Calculated properties

Cs2Ti2O5 (space group C2/m) by HSE06 → calculated E$_{gap}$ 5.17 eV
Sn4SiGe5 (space group Cm) by r2SCAN+SOC → formation energy per atom 0.06 eV atom⁻¹
PdNiSn2 (space group P4/mmm) by PBEsol → Debye temperature from elastic constants 131.5 K
Au$_2$ScYGe$_2$ (space group P3m1, #156), +1.6% biaxial strain in the (0001) plane by rev-vdW-DF2 → V/N 20.1 Å^3/atom
Au$_3$Hf$_2$Mg (space group P4/mmm, #123), at 10 GPa by optB86b-vdW → V/N 17.3 Å^3/atom
RuCaSrBaO$_6$ (space group I$\bar{4}$, #82) by LDA → calculated E$_{gap}$ 0.00 eV
GaInSeTe (space group P3m1, #156), -1.5% biaxial strain in the (0001) plane by r2SCAN+D3(BJ) (remark: without LO-TO splitting) → highest Γ-point phonon frequency 262 cm-1
AgPtZr$_4$ (space group P4/mmm, #123) by PBEsol → V/N 20.1 Å^3/atom
AlRh$_2$W (space group P4/mmm, #123) by HSE06 → elastic stiffness constant C$_{13}$ 177.0 GPa, elastic stiffness constant C$_{33}$ 429.1 GPa, elastic stiffness constant C$_{44}$ 183.8 GPa, ν$_{VRH}$ 0.251, longitudinal sound speed in the polycrystalline material 6.243 km/s, transverse acoustic velocity v$_T$ in polycrystalline form 3.602 km/s
WCuIrRh (space group I-4m2) by PBEsol → Debye temperature from elastic constants 387.1 K
HfK$_2$F$_4$BrCl (space group Cm, #8) by r²SCAN → distance from potassium to the closest atom in its first coordination shell 2.690 angstrom, distance from potassium to the furthest atom in its first coordination sphere 2.813 angstrom
Ni$_2$BaP$_2$ (space group I4/mmm, #139) by AM05 (remark: without LO-TO splitting) → highest Γ-point phonon frequency 352 cm-1
LaTi2PdIr (space group I4mm) by HSE06 → compression modulus 121 GPa
ordered Ga$_{0.5}$In$_{0.5}$F$_2$ (space group C2/c, #15) by r²SCAN → calculated E$_{gap}$ 2.31 eV
Ir5RhSi4 (space group C2/m) by PET-OMat-S (machine-learned potential) → lowest zone-centre optic mode frequency (negative when imaginary) 77.43 cm-1
TiCs$_2$F$_4$Cl$_2$ (space group C2/m, #12), at 3 GPa by HISS → V/N 20.7 Å^3/atom